First-principles data

Compound	Symmetry	System	Functional	Computed band gap [eV]
Hf₃Rh₂PdGaAl₂	No. 38	-	DFT (PBEsol)	0.00
V4Ni2P3	-	(010) film, about 10 Å thick ({10-10} on the underlying hexagonal axes), with Ta for the outermost V	hybrid DFT (HSE06)	0.00